Crystal, Functional, Relative energy (starting structure = 0) [eV]
"Si: silicon with 1 C and 4 O added, structure 4957ea", PBEsol, -0.61